Computed values

Cu2O in Pn-3m by r2SCAN+rVV10 -> total magnetic moment per atom 0.00 Bohr magnetons per atom
I3LiSn in #36 by HSE06+D3 -> total magnetic moment per atom 0.00 Bohr magnetons per atom
ordered Mg0.25Zn0.75S in #121 by r2SCAN+rVV10 -> total magnetic moment per atom 0.00 Bohr magnetons per atom
F6InNi in #2 by DFT (r2SCAN) -> total magnetic moment per atom 0.12 Bohr magnetons per atom
Ho4Mn3RuSi4 in P-4m2 by DFT (r2SCAN) (remark: 4f moments left out) -> total magnetic moment per atom 0.27 Bohr magnetons per atom
Zr3Te4S2 in P3m1 by rev-vdW-DF2 -> total magnetic moment per atom 0.00 Bohr magnetons per atom
Sn3Sr5 in #193 by DFT (r2SCAN) (remark: the magnetic order is undecided) -> total magnetic moment per atom 0.05 Bohr magnetons per atom
InNiTm4 in #216 by DFT (r2SCAN) (remark: 4f moments left out) -> total magnetic moment per atom 0.00 Bohr magnetons per atom
CaO3Sr2 in #70 by DFT (r2SCAN) -> total magnetic moment per atom 0.00 Bohr magnetons per atom
Ga2Ni2Y in #139 by r2SCAN+rVV10 (remark: the magnetic order is undecided) -> total magnetic moment per atom 0.00 Bohr magnetons per atom
Ba4Mg in #12 by r2SCAN+rVV10 (remark: the magnetic order is undecided) -> total magnetic moment per atom 0.08 Bohr magnetons per atom
Sr4Te3 in #166 by DFT (r2SCAN) -> total magnetic moment per atom 0.00 Bohr magnetons per atom
AlFe3Mn4 in #69 by DFT (r2SCAN) -> total magnetic moment per atom 0.57 Bohr magnetons per atom
CuNb2Si2 in #71 by r2SCAN+rVV10 -> total magnetic moment per atom 0.00 Bohr magnetons per atom
La3Si3Zn in #63 by DFT (r2SCAN) -> total magnetic moment per atom 0.14 Bohr magnetons per atom
H2Li3O16P4V2 in #1 by r2SCAN+U (remark: the magnetic order is undecided) -> total magnetic moment per atom 0.11 Bohr magnetons per atom
ScPtBi in F-43m by DFT (r2SCAN) -> total magnetic moment per atom 0.00 Bohr magnetons per atom
BiCa2H2 in #139 by hybrid DFT (HSE06) -> total magnetic moment per atom 0.00 Bohr magnetons per atom
I4KLa in #13 by DFT (r2SCAN) -> total magnetic moment per atom 0.00 Bohr magnetons per atom
B2Fe2Ho in #139 by DFT (r2SCAN) (remark: 4f moments left out) -> total magnetic moment per atom 0.62 Bohr magnetons per atom
BCMo2 in #63 by DFT (r2SCAN) -> total magnetic moment per atom 0.00 Bohr magnetons per atom
Nb3Se2 in #139 by vdW-DF3-opt2 -> total magnetic moment per atom 0.00 Bohr magnetons per atom
Ag6Ga2La in #123 by DFT (r2SCAN) -> total magnetic moment per atom 0.00 Bohr magnetons per atom
TiNb2O6 in P42nm by DFT (r2SCAN) -> total magnetic moment per atom 0.00 Bohr magnetons per atom
Ni3Sc2 in #64 by DFT (r2SCAN) -> total magnetic moment per atom 0.00 Bohr magnetons per atom
HfMo2O8 in #164 by r2SCAN+rVV10 -> total magnetic moment per atom 0.00 Bohr magnetons per atom
ordered HoGe0.25Si0.75 in #25 by DFT (r2SCAN) (remark: 4f moments left out) -> total magnetic moment per atom 0.00 Bohr magnetons per atom
C10F14NNa in #2 by DFT (r2SCAN) -> total magnetic moment per atom 0.00 Bohr magnetons per atom
Pd2Se3Sn in #164 by r2SCAN+rVV10 -> total magnetic moment per atom 0.00 Bohr magnetons per atom
Li3RhH4 in Cmcm by DFT (r2SCAN) -> total magnetic moment per atom 0.00 Bohr magnetons per atom
Bi3In5 in #140 by r2SCAN+rVV10 -> total magnetic moment per atom 0.00 Bohr magnetons per atom
MoN4Sc3 in #13 by hybrid DFT (HSE06) -> total magnetic moment per atom 0.00 Bohr magnetons per atom